Simulation summary

- aqueous [Hg(NH3)(OH)(H2O)2]⁺, distorted seesaw, singlet: ωB97M-V/SMD//B3LYP-D4 with no outer waters WBI of the Hg–N bond to ammonia 0.38, bond order between mercury and coordinated OH⁻ from Wiberg analysis 0.47